Simulation summary

## the aqueous cleavage of the Si-N bond of Si(NH2)F2-NHSiH3 (a cluster model of silicon nitride) by OH⁻ with N(CH3)4⁺, 3 further explicit waters, etchant at 1 mol/L, its parts already together, an alternative to the lowest path found, associative path
LC-ωPBE-D3(BJ)/SMD//B3LYP-D4 results
remark: this method missed its lab check; ωB97M-V's Si-N barriers are far below those from measured etch rates
Gibbs free energy of activation ΔG‡ at 25 °C for the greatest climb from the reactants or any previously reached minimum: 54.4 kJ mol⁻¹

## Hf(CH3O)(ads) → Hf(ads) + CH3O(ads) on HfN(100) with mixed Hf/N termination
r2SCAN+rVV10//rev-vdW-DF2 results
remark: the same calculation in rev-vdW-DF2 missed its lab check
E_a from the adsorbed reactant: 1.39 eV